Computed values

We ran r2SCAN on HSE06 geometries on an As substitutional on N (AsN) in beta-Si₃N₄ (defect charge +1, S = 1/2, N position (3 × Si, d_avg = 1.73 Å), ~C3h point symmetry) (remark: this charge is never the stable one) and found that its spin population summed over all As atoms is 0.60 electrons, its spin population summed over all N atoms is 0.36 electrons and its spin population summed over all Si atoms is 0.04 electrons.